First-principles data

- Co4CuPt3 in Cm: MS-B86bl (remark: doubtful: it includes the strain energy of another functional's geometry) energy of formation -0.07 eV/atom